Calculated properties

A neutral chromium vacancy (4-fold site) in CrRbCl3 (space group P-1) (calculated in a cell of 30 atoms) was studied in r2SCAN meta-GGA (remark: not the ground state), where its mean radial displacement of the defect's first coordination shell (positive outward) equals 0.291 angstrom and its largest displacement of a host atom equals 0.510 angstrom. Ba4SbAs3 (space group P1) was studied in PET-OMat-S (machine-learned potential), where its speed of sound (shear waves, polycrystal) equals 1.659 km s⁻¹ and its Debye temperature from elastic constants equals 166.5 K. Within BLYP, a (001)-oriented surface of SnRuLa (space group C2/m) (5.0 Å thick) (remark: doubtful: it includes the strain energy of another functional's geometry) is found to have a surface formation energy of 0.53 J/m2. Within r2SCAN+D3(BJ), a neutral Au vacancy (12-fold site) in Au6Cu (space group P4/mmm) (28-atom cell, Cu-rich) is found to have a ΔE_f of 0.69 eV.